* Pd₅B (palladium boride) (P2₁/c, no. 14), (010) surface: r2SCAN adsorption energy of whole H2O in r2SCAN -0.54 eV
* C40 VSi2 (P6422), (11-21) surface: r2SCAN adsorption energy of whole H2O in r2SCAN -0.90 eV
* gamma-CuTi-type AgTi (001) surface: r2SCAN adsorption energy of whole H2O in r2SCAN -0.25 eV
* ZrSi2-type hafnium digermanide (021) surface: r2SCAN adsorption energy of whole H2O in r2SCAN -0.65 eV
* YRuB2 (Pnma), (101) surface: r2SCAN adsorption energy of whole H2O in r2SCAN -0.94 eV
* MoSi2-type CuHf₂ (001) surface (I4/mmm, no. 139): r2SCAN adsorption energy of whole H2O in r2SCAN -0.81 eV
* Ag-Ga compound AgGa₂ (P4/mmm, no. 123), (001) surface: r2SCAN adsorption energy of whole H2O in r2SCAN -0.15 eV
* diniobium carbide (01-11) surface (P-3m1, no. 164): r2SCAN adsorption energy of whole H2O in r2SCAN -0.79 eV
* Pd-Ga-Sn compound PdGaSn (F-43m, no. 216), (111) surface: r2SCAN adsorption energy of whole H2O in r2SCAN -0.41 eV
* MnFe2Sn3 (Cmmm), (001) surface: r2SCAN adsorption energy of whole H2O in r2SCAN -0.35 eV
* Bi₄InS₇ (bismuth indium sulfide) (Cm, no. 8), (001) surface: r2SCAN adsorption energy of whole H2O in r2SCAN -0.42 eV
* BiIn₂Te₃ (bismuth indium telluride) (P-3m1, no. 164), (01-12) surface: r2SCAN adsorption energy of whole H2O in r2SCAN -0.44 eV
* Ti₂P (titanium phosphide) (P-62m, no. 189), (11-21) surface: r2SCAN adsorption energy of whole H2O in r2SCAN -1.41 eV
* HfTi3C4 (C2/m), (31-1) surface: r2SCAN adsorption energy of whole H2O in r2SCAN -0.79 eV
* Sm-Tl compound SmTl₃ (Pm-3m, no. 221), (111) surface: r2SCAN adsorption energy of whole H2O in r2SCAN -0.79 eV
* Li-Pb compound LiPb₃ (I4/mmm, no. 139), (112) surface: r2SCAN adsorption energy of whole H2O in r2SCAN -0.66 eV